Calculations on oxygen vacancy near the Al₂O₃/Al₀.₂₅Ga₀.₇₅N(0001) interface (3.2 Å deep in a-Al₂O₃ on N-face Al₀.₂₅Ga₀.₇₅N (0001̄), interface 2, 3 Al neighbours) with DFT-r2SCAN (remark: one site in one model; the same calculation in HSE06 missed its lab check) yield a transition level above valence band of Al0.25Ga0.75N (+1/0) of 2.89 eV.
With DFT-r2SCAN, we obtain for V_N near the interfaces of Si₃N₄ on polar-terminated Al₀.₂₅Ga₀.₇₅N (3.7 Å deep in a-Si₃N₄ on N-face Al₀.₂₅Ga₀.₇₅N (0001̄), interface 2, 3 Si neighbours) (remark: one site in one model; includes a wider rearrangement of the stack; the carrier is trapped on other atoms nearby; the defect moves or rebonds away from this site; not converged with the cell's size; the same calculation in HSE06 missed its lab check) a transition level above valence band of Al0.25Ga0.75N (+3/0) of 1.06 eV.